## reaction Cu(acac)2* + H* → Cu(acac)* + Hacac* on Al-terminated θ-CuAl2(001), Hacac: acetylacetone (enol), acac: acetylacetonate
harmonic transition-state theory on RPBE//rev-vdW-DF2 results
remark: a bond is so stretched that an adsorbate may be little more than its pieces; the barrier may be far too high, as the path may not begin at the reactant's lowest pose
log10 of the forward rate constant in s⁻¹ (200 °C, per site at unit coverages): -8.0
log10 of the forward rate constant in s⁻¹ (300 °C, per site at unit coverages): -4.3
log10 of the forward rate constant in s⁻¹ (400 °C, per site at unit coverages): -1.6

## the reaction Sc(CH3CH(CH2)CH3)Br2* → Sc(CH3C(CH2)CH3)Br2* + H* on Al/Sc-terminated Al3Sc(111)
harmonic transition-state theory on RPBE//rev-vdW-DF2 results
remark: the barrier may be too low, as DFT didn't follow the whole path
log10 of the forward rate constant in s⁻¹ (200 °C): 6.8
log10 of the forward rate constant in s⁻¹ (300 °C): 7.9
log10 of the forward rate constant in s⁻¹ (400 °C): 8.7
log10 of the backward rate constant in s⁻¹ (300 °C, per site at unit coverages): 5.9

## CHCC(ads) → CH(ads) + C2(ads) on CoSi₂(111) with Si termination
harmonic transition-state theory on rev-vdW-DF2 results
remark: this method missed its lab check on barriers
log10 of the forward rate constant in s⁻¹ (200 °C): -0.6
log10 of the forward rate constant in s⁻¹ (300 °C): 1.9
log10 of the forward rate constant in s⁻¹ (400 °C): 3.6
log10 of the backward rate constant in s⁻¹ (300 °C, per site at unit coverages): 9.4

## dissociation of adsorbed CH₂CHCC into adsorbed CHCHCC and H on Cu(111)
harmonic transition-state theory on r²SCAN+rVV10//rev-vdW-DF2 results
remark: the same calculation in rev-vdW-DF2 missed its lab check on barriers
log10 of the forward rate constant in s⁻¹ (200 °C): 3.2
log10 of the forward rate constant in s⁻¹ (300 °C): 4.7
log10 of the forward rate constant in s⁻¹ (400 °C): 5.8
log10 of the backward rate constant in s⁻¹ (300 °C, per site at unit coverages): 6.5

## the reaction CO2* → CO* + O* on Ru(0001) precovered with 9.8 CO per nm², 1.02 nm² cell
harmonic transition-state theory on optB88-vdW//rev-vdW-DF2 results
remark: the same calculation in rev-vdW-DF2 missed its lab check on clean surfaces' barriers; the barrier may be too high, as the path starts above the reactants' lowest state
log10 of the forward rate constant in s⁻¹ (200 °C): 3.6
log10 of the forward rate constant in s⁻¹ (300 °C): 4.9
log10 of the forward rate constant in s⁻¹ (400 °C): 5.9
log10 of the backward rate constant in s⁻¹ (300 °C, per site at unit coverages): 0.8

## the reaction CH3NC(CH3)NCH2* + O* → CH3NC(CH3)NCH* + OH* on Rh(111)
harmonic transition-state theory on r²SCAN+rVV10//rev-vdW-DF2 results
remark: the same calculation in rev-vdW-DF2 missed its lab check on barriers; the slab's lower magnetic state isn't used
log10 of the forward rate constant in s⁻¹ (200 °C, per site at unit coverages): -1.9
log10 of the forward rate constant in s⁻¹ (300 °C, per site at unit coverages): 0.7
log10 of the forward rate constant in s⁻¹ (400 °C, per site at unit coverages): 2.6
log10 of the backward rate constant in s⁻¹ (300 °C, per site at unit coverages): 1.6

## dissociation of adsorbed CH₃C(CH₂)NH₂ into adsorbed CH₃C(CH)NH₂ and H on the Al/Ni-terminated NiAl(110) surface
harmonic transition-state theory on optB88-vdW//rev-vdW-DF2 results
remark: the same calculation in rev-vdW-DF2 missed its lab check on barriers
log10 of the forward rate constant in s⁻¹ (200 °C): 3.4
log10 of the forward rate constant in s⁻¹ (300 °C): 4.7
log10 of the forward rate constant in s⁻¹ (400 °C): 5.7
log10 of the backward rate constant in s⁻¹ (300 °C, per site at unit coverages): 6.8
log10 of the reaction probability per collision from the gas (300 °C): -4.1

## reaction Mo(Cp)* → Mo(cyclo[CCHCHCHCH])* + H* on Si-terminated tetragonal MoSi2(112)
harmonic transition-state theory on RPBE//rev-vdW-DF2 results
log10 of the forward rate constant in s⁻¹ (200 °C): -9.4
log10 of the forward rate constant in s⁻¹ (300 °C): -5.5
log10 of the forward rate constant in s⁻¹ (400 °C): -2.8
log10 of the backward rate constant in s⁻¹ (300 °C, per site at unit coverages): -4.1